Computed values

| crystal | case | theory | remark | binding energy offset of the aluminum 2p3/2 photoemission peak from the substrate's own peak [eV] |
|---|---|---|---|---|
| clean AlN(10-10) slab | surface Al atom (bonded to 3 N, and to O of the adsorbate; level with the adsorbate-free surface's top heavy atom; one of 5 alike) beside reacted W(CO)6 (split into C6O5W (on Al and N) and O (on Al)), areal coverage of 1.08 per square nanometer | HSE06 ΔSCF on r2SCAN+rVV10 geometries | its lab check passed, but had no case like this; other products may be lower | 0.63 |